DFT results

zinc monoselenide, (10-10) film, approx. thickness 10 Å, O instead of the outermost Se / GGA-PBEsol / average distance from each atom to its closest neighbor: 2.188 Å / thickness between the outermost atoms: 6.521 Å / nearest-neighbour separation between a substitutional atom and the host film: 1.861 Å